Q: What does r2SCAN give for an O atom (bonded to 1 In and 2 Ga; 2.69 Å from the defect) at interstitial H (charge -1; as H on metal; nearest metals In at 1.8 Å, Ga at 1.9 Å, Ga at 2.6 Å, In at 2.7 Å and Ga at 3.2 Å) in indium gallium oxide (amorphous, 1 In per 2 Ga) (remark: such values missed their lab check; a learned potential made the glass; usually not the lowest form at this charge)?
A: The quadrupole coupling C_Q of ¹⁷O is 5.28 MHz and the field-gradient asymmetry η is 0.39.

Task: estimate the r²SCAN with a full core hole result for an O atom (neighbours Ga at 1.77 Å (which has 4 O), Ga at 1.82 Å (3 O); 2.96 Å from the defect) at an O vacancy (charge 0; the missing O was bonded to 3 Ga; nearest metals Ga at 1.5 Å, Ga at 1.5 Å, Ga at 3.4 Å, Ga at 3.7 Å and Ga at 3.7 Å) in indium gallium oxide (amorphous, 1 In per 5 Ga) (remark: such values missed their lab check; a learned potential made the glass; includes a lasting rearrangement of the glass).
Answer: shift of the onset of the O K-edge absorption (relative to the same atom without the defect) -0.68 eV and shift of the centroid of the O K-edge absorption (relative to the same atom without the defect) 0.02 eV

Q: What does CCSD(T)//ωB97X-D3(BJ) give for AlH(CH3)2(g) + (CH3)3CNH2(g) → AlH((CH3)3CNH)(CH3)(g) + CH4(g)?
A: The reaction enthalpy at 298 K is -102.5 kJ/mol.

Task: estimate the r2SCAN result for the strontium–nitrogen complex (Sr_La–N_O) in rhombohedral lanthanum aluminum oxide in R-3c, no. 167 (charge state +2) (remark: such values missed their lab check).
Answer: initial-state O 1s binding-energy shift from the perfect crystal (one atom 2.0 Å from the defect's centre) 2.63 eV, initial-state O 1s binding-energy shift from the perfect crystal (one atom 2.5 Å from the defect's centre, the lower in value of 2 sorts there) 0.54 eV, initial-state O 1s binding-energy shift from the perfect crystal (one atom 2.5 Å from the defect's centre, the higher in value of 2 sorts there) 2.66 eV, initial-state O 1s binding-energy shift from the perfect crystal (one atom 2.6 Å from the defect's centre) 0.26 eV, initial-state O 1s binding-energy shift from the perfect crystal (one atom 2.7 Å from the defect's centre) 0.34 eV and initial-state O 1s binding-energy shift from the perfect crystal (one atom 3.3 Å from the defect's centre, the 3rd highest in value of 3 sorts there) 0.07 eV

Task: estimate the r2SCAN result for Zn on Al's site at the Sb core of the 30° Shockley partial in AlSb in F-43m (Burgers vector 1/6⟨112⟩, line along ⟨110⟩, glide plane (111), core structure: glide set, with its core atoms paired along the line, one defect per 17.5 Å of line).
Answer: distance from Zn to its nearest atom (at the core, charge -1) 2.66 Å, Löwdin charge of Zn (at the core, charge -1) 1.16 e, distance of its best site from the core's centre (charge -1) 2.1 Å and excess Voronoi volume of its best site in the clean core (charge -1) 7.0 %

Task: estimate the optB88-vdW on rev-vdW-DF2 geometries result for an ordered monolayer of the phosphonic acid C12H27O3P (R-PO(OH)2 → RPO3H* + H*, R = dodecyl, H* on a surface anion) on adsorbate-free RuO2(110) (remark: not checked against measurements; r2SCAN+rVV10's magnetism here may be an artefact; a small difference, which magnifies errors; at one density or more, not every molecule is bonded to the surface; at one density or more, protons moved, so the layer isn't quite the equation's product; at one density or more, without spin, though the layer may be magnetic; at one density or more, a proton has passed between the heads, so the equation gives their average form).
Answer: reaction energy per added molecule (on going from 3.40 to 5.10 per nm², negative if favourable) -2.7 eV

Task: estimate the HSE06 on r²SCAN geometries result for an O atom (bonded to 3 In and 1 Zn; 3.41 Å from the defect) at an O vacancy (charge +2; the missing O was bonded to 1 In and 3 Zn; nearest metals Zn at 2.4 Å, Zn at 2.5 Å, Zn at 2.7 Å, Zn at 3.1 Å and In at 3.1 Å) in indium zinc oxide (amorphous, 1 In per 5 Zn) (remark: such values missed their lab check; a learned potential made the glass; includes a lasting rearrangement of the glass).
Answer: quadrupole coupling C_Q of ¹⁷O -3.11 MHz

Q: What does binary-encounter-Bethe (BEB) theory on G0W0 levels//ωB97X-D3(BJ) give for gaseous TeF4 (name: tellurium tetrafluoride) (remark: not checked against measurements)?
A: The electron-impact ionization rate coefficient (Maxwellian electrons, kT = 2 eV) is 2.8e-17 m³/s, the electron-impact ionization rate coefficient (Maxwellian electrons, kT = 3 eV) is 4.4e-16 m³/s, the electron-impact ionization rate coefficient (Maxwellian electrons, kT = 5 eV) is 4.8e-15 m³/s and the electron-impact ionization rate coefficient (Maxwellian electrons, kT = 10 eV) is 3.7e-14 m³/s.

Q: What does RPBE ΔSCF on r²SCAN+rVV10 geometries give for a C atom (bonded to H and 2 C, and to Ta of the surface; C-C 1.37 to 1.48 Å, C-surface Ta 2.82 Å; one of 4 alike) of intact adsorbed benzene on bare cubic TaN(100), distorted (coverage 0.65 per nm²) (remark: not checked against measurements; the thin slab distorts; the surface is metastable, as it has a lower form; the slab is probably too thin, so it may be 0.4 eV off)?
A: The core-level C 1s binding-energy shift (relative to C bonded to H and 2 C in gaseous C6H6, after adding the adsorbate-free surface's work function) is -2.51 eV.

Task: estimate the PBEsol on rescaled r²SCAN geometries result for an additional He atom in a-Ta2N (in one cell, at the most stable site, with nearby atoms Ta 1.98, N 2.37, Ta 2.50 Å away, without zero-point energy) (remark: not checked against measurements; a most stable site has a host atom moved to another place, and a lower one may have been missed; a learned potential made the glass).
Answer: solution energy at the most stable site (per atom, from He gas) 1.35 eV

Task: estimate the HISS result for a vacancy of Zr in ZrSiO4 in I41/amd (net spin 2 μB at charge +2 and 1 μB at charge +1) (remark: this method missed its lab check).
Answer: transition level above valence band (+2/+1) 1.39 eV and transition level below conduction band (+2/+1) 6.02 eV

Q: What does ωB97X-D3(BJ) give for the transition state of the gas-phase protolysis SiCl(CH3)2(N(CH3)2) + HCl → SiCl2(CH3)(N(CH3)2) + CH4 (singlet path)?
A: The Si-C distance (breaking bond) is 2.20 Å, the Si-C Mayer bond order (breaking bond) is 0.57, the H-Cl distance (breaking bond) is 1.80 Å, the H-Cl Mayer bond order (breaking bond) is 0.30, the Si-Cl distance (forming bond) is 2.74 Å and the Si-Cl Mayer bond order (forming bond) is 0.40.